Computed values

Calculations on the (11-20) surface plane of KPrTe<sub>2</sub> (R-3m) (4.6 Å thick film) with DFT (PBEsol) yield a surface energy of 0.4 J/m2.

With HSE06 hybrid DFT, we obtain for a neutral copper-on-silver antisite defect (Cu<sub>Ag</sub>) in AgAlCu<sub>2</sub>Sc<sub>4</sub> (R-3m) (vs. pure elements, 32 atoms/cell) (remark: doubtful: it includes the strain energy of another functional's geometry) a defect formation energy of -0.1 eV.

With HSE06 hybrid DFT, we obtain for a (11-20) film of Ta2Nb2C3 (about 8 Å thick (on the ordered crystal's own axes), with Ti for the outermost Ta) a theoretical band gap of 0.0 eV.

Calculations on HfTa2Te6 (C2/m) with r2SCAN meta-GGA (remark: doubtful: it includes the strain energy of another functional's geometry) yield an energy of formation of -0.6 eV/atom.

With rev-vdW-DF2, we obtain for GeHfTi (P31m) a density of states within about 0.4 eV of the Fermi level of 0.671 states/eV per atom.

With HISS, we obtain for D022 NbPd<sub>3</sub> a density of states within about 0.4 eV of the Fermi level of 0.333 states/eV per atom.

With vdW-DF2, we obtain for hafnium replacing yttrium (Hf<sub>Y</sub>) (14-fold site) in MgRh<sub>5</sub>Y<sub>4</sub> (P4/mmm) (1/16 substitution) (remark: doubtful: it includes the strain energy of another functional's geometry) a substitution energy of 0.1 eV.

Calculations on the (1 1 0) surface plane of L10 IrTa (4.0 Å thick film) with DFT-LDA yield a work function of 4.2 eV.